Calculated properties

Formula, Space group, System, Method, Result
Tl₂PbBr₄, "C2/m, No. 12", -1.2% uniaxial strain along [100], DFT (r2SCAN), mean atomic volume 36 Å^3/atom
MgHfRh₄Zn₂, "I4mm, No. 107", -, MACE-MPA-0 (machine-learned potential), bulk modulus K 166 GPa